DFT results

formula  symmetry  method  result
Zn2RuCl8  P-1, #2  r2SCAN+rVV10  electron mass within layers 7.1 m_e; electron density of states mass 9.2 m_e; effective density of conduction states at 300 K 7e+20 per cm³; distance to the next conduction band of its spin 0.17 eV; hole mass 3.9 m_e; hole mass within layers 2.6 m_e
Cu(IO3)2  P2_1/m, #11  r2SCAN+rVV10  electron mass within layers 5.8 m_e; electron density of states mass 3.4 m_e; effective density of conduction states at 300 K 1.6e+20 per cm³; distance to the next conduction band of its spin 0.01 eV; distance to the conduction bottom of the other spin 1.59 eV; hole mass 7.1 m_e
HoBr2Cl  C2/m, #12  r2SCAN+rVV10  electron mass within layers 1.2 m_e; electron density of states mass 2.6 m_e; effective density of conduction states at 300 K 1e+20 per cm³; distance to the next conduction band 0.06 eV; hole mass 1.8 m_e; hole mass within layers 2.4 m_e
ZrSnF6  Cmme, #67  r2SCAN+rVV10  electron mass within layers 1.6 m_e; electron density of states mass 6.7 m_e; effective density of conduction states at 300 K 4.3e+20 per cm³; distance to the next conduction band 0.02 eV; hole mass 1.7 m_e; hole mass within layers 1.9 m_e
BiO(NO3)  Pcca, #54  r2SCAN+rVV10  electron mass within layers 1.4 m_e; electron density of states mass 3.4 m_e; effective density of conduction states at 300 K 1.6e+20 per cm³; distance to the next conduction band 0.08 eV; hole mass 6.0 m_e; hole mass within layers 6.3 m_e
C8H8Ag2N6O11Zn  P-1  r2SCAN+rVV10  electron mass within layers 36 m_e; electron density of states mass 8.0 m_e; effective density of conduction states at 300 K 5.7e+20 per cm³; distance to the next conduction band 0.09 eV; hole mass 19 m_e; hole mass within layers 19 m_e
AgNb2PS10  C2/c, #15  r2SCAN+rVV10  electron mass within layers 0.92 m_e; electron density of states mass 2.0 m_e; effective density of conduction states at 300 K 7.3e+19 per cm³; distance to the next conduction band 0.07 eV; hole mass 12 m_e; hole mass within layers 9.8 m_e
TeSeO4  Pmmn, #59  r2SCAN+rVV10  electron mass within layers 1.9 m_e; electron density of states mass 2.1 m_e; effective density of conduction states at 300 K 7.5e+19 per cm³; distance to the next conduction band 0.14 eV; hole mass 1.1 m_e; hole mass within layers 1.3 m_e
NaAg2RhCl8  P-1, #2  r2SCAN+rVV10  electron mass within layers 6.5 m_e; electron density of states mass 8.3 m_e; effective density of conduction states at 300 K 6e+20 per cm³; distance to the next conduction band of its spin 1.53 eV; hole mass 2.9 m_e; hole mass within layers 3.0 m_e
NdO(NO3)  Pcca  r2SCAN+rVV10  electron mass within layers 6.8 m_e; electron density of states mass 12 m_e; effective density of conduction states at 300 K 1e+21 per cm³; distance to the next conduction band 0.00 eV; hole mass 3.5 m_e; hole mass within layers 2.6 m_e
FeSn2(BO3)2  C2/m, #12  r2SCAN+U+rVV10  electron mass within layers 0.37 m_e; electron density of states mass 0.57 m_e; effective density of conduction states at 300 K 1.1e+19 per cm³; distance to the next conduction band of its spin 1.48 eV; hole mass 25 m_e; hole mass within layers 23 m_e
Se2O2F2  C2, #5  r2SCAN+rVV10  electron mass within layers 1.3 m_e; electron density of states mass 2.7 m_e; effective density of conduction states at 300 K 1.1e+20 per cm³; distance to the next conduction band 1.49 eV; hole mass 0.96 m_e; hole mass within layers 0.70 m_e
C9H10CoO9  P-1  r2SCAN+U+rVV10  electron mass within layers 5.1 m_e; electron density of states mass 2.3 m_e; effective density of conduction states at 300 K 8.6e+19 per cm³; distance to the next conduction band of its spin 0.15 eV; distance to the conduction bottom of the other spin 0.10 eV; hole mass 22 m_e
Hf2Se3S3  Pm, #6  r2SCAN+rVV10  electron mass within layers 0.35 m_e; electron density of states mass 1.4 m_e; effective density of conduction states at 300 K 4.4e+19 per cm³; distance to the next conduction band 0.36 eV; hole mass 0.50 m_e; hole mass within layers 0.35 m_e
DyUSe4  C2/m, #12  r2SCAN+rVV10  electron mass within layers 5.5 m_e; electron density of states mass 6.5 m_e; effective density of conduction states at 300 K 4.2e+20 per cm³; distance to the next conduction band of its spin 0.03 eV; hole mass 1.1 m_e; hole mass within layers 0.85 m_e
NH4FePO4·H2O  Pc, #7  r2SCAN+U+rVV10  electron mass within layers 0.80 m_e; electron density of states mass 0.65 m_e; effective density of conduction states at 300 K 1.3e+19 per cm³; distance to the next conduction band of its spin 0.12 eV; hole density of states mass 41 m_e; effective density of valence states at 300 K 6.6e+21 per cm³
Cu2CdTe3O8Cl2  P2/c  r2SCAN+rVV10  electron mass within layers 11 m_e; electron density of states mass 12 m_e; effective density of conduction states at 300 K 1e+21 per cm³; distance to the next conduction band of its spin 0.00 eV; hole mass 5.8 m_e; hole mass within layers 6.3 m_e
ZrSeS  Pmn2_1, #31  r2SCAN+rVV10  electron mass within layers 0.49 m_e; electron density of states mass 2.2 m_e; effective density of conduction states at 300 K 8.1e+19 per cm³; distance to the next conduction band 0.00 eV; hole mass 0.43 m_e; hole mass within layers 0.35 m_e
MgPbAt4  C2/m, #12  r2SCAN+rVV10  electron mass within layers 0.22 m_e; electron density of states mass 0.49 m_e; effective density of conduction states at 300 K 8.5e+18 per cm³; distance to the next conduction band 0.44 eV; hole mass 0.74 m_e; hole mass within layers 0.64 m_e
C4H3AgN2O  P2_1/c, #14  r2SCAN+rVV10  electron mass within layers 1.8 m_e; electron density of states mass 4.3 m_e; effective density of conduction states at 300 K 2.2e+20 per cm³; distance to the next conduction band 0.00 eV; hole mass 1.8 m_e; hole mass within layers 1.4 m_e
Re2SeS3  P-1, #2  r2SCAN+rVV10  electron mass within layers 0.53 m_e; electron density of states mass 1.1 m_e; effective density of conduction states at 300 K 2.9e+19 per cm³; distance to the next conduction band 0.60 eV; hole mass 1.3 m_e; hole mass within layers 1.4 m_e
TlNbOI4  C2, #5  r2SCAN+rVV10  electron mass within layers 0.49 m_e; electron density of states mass 2.4 m_e; effective density of conduction states at 300 K 9.2e+19 per cm³; distance to the next conduction band 2.12 eV; hole mass 0.64 m_e; hole mass within layers 0.55 m_e
InSbSe  Cm, #8  r2SCAN+rVV10  electron mass within layers 0.18 m_e; electron density of states mass 0.34 m_e; effective density of conduction states at 300 K 5e+18 per cm³; distance to the next conduction band 0.84 eV; hole mass 0.50 m_e; hole mass within layers 1.2 m_e
MoO2F2  Pmc2_1, #26  r2SCAN+rVV10  electron mass within layers 0.89 m_e; electron density of states mass 4.6 m_e; effective density of conduction states at 300 K 2.5e+20 per cm³; distance to the next conduction band 0.47 eV; hole mass 1.9 m_e; hole mass within layers 1.3 m_e
YSbI6  C2  r2SCAN+rVV10  electron mass within layers 1.8 m_e; electron density of states mass 2.4 m_e; effective density of conduction states at 300 K 9.3e+19 per cm³; distance to the next conduction band 0.17 eV; hole mass 1.2 m_e; hole mass within layers 1.2 m_e
C12H32Er2O22  P-1, #2  r2SCAN+rVV10  electron mass within layers 4.0 m_e; electron density of states mass 4.2 m_e; effective density of conduction states at 300 K 2.2e+20 per cm³; distance to the next conduction band 0.00 eV; hole mass 6.7 m_e; hole mass within layers 5.4 m_e
Sb2AsSe2  C2/m, #12  r2SCAN+rVV10  electron mass within layers 0.97 m_e; electron density of states mass 0.40 m_e; effective density of conduction states at 300 K 6.3e+18 per cm³; distance to the next conduction band 0.68 eV; hole mass 0.37 m_e; hole mass within layers 0.38 m_e
C26H22N4O10Zn2  P-1, #2  r2SCAN+rVV10  electron mass within layers 18 m_e; electron density of states mass 8.1 m_e; effective density of conduction states at 300 K 5.8e+20 per cm³; distance to the next conduction band 0.01 eV; hole mass 11 m_e; hole mass within layers 13 m_e
Ta2VF12  P-1  r2SCAN+U+rVV10  electron mass within layers 26 m_e; electron density of states mass 14 m_e; effective density of conduction states at 300 K 1.3e+21 per cm³; distance to the next conduction band of its spin 0.03 eV; distance to the conduction bottom of the other spin 0.02 eV; hole mass 34 m_e
InAlS3  Cmc21  r2SCAN+rVV10  electron mass within layers 0.39 m_e; electron density of states mass 0.38 m_e; effective density of conduction states at 300 K 5.9e+18 per cm³; distance to the next conduction band 0.81 eV; hole mass 1.3 m_e; hole mass within layers 1.9 m_e
RbH2SBr  Pmma, #51  r2SCAN+rVV10  electron mass within layers 0.48 m_e; electron density of states mass 0.46 m_e; effective density of conduction states at 300 K 7.8e+18 per cm³; distance to the next conduction band 0.99 eV; hole mass 1.8 m_e; hole mass within layers 2.6 m_e
Pb2HgO2I2  C2/m  r2SCAN+rVV10  electron mass within layers 0.45 m_e; electron density of states mass 0.75 m_e; effective density of conduction states at 300 K 1.6e+19 per cm³; distance to the next conduction band 1.01 eV; hole mass 0.88 m_e; hole mass within layers 1.0 m_e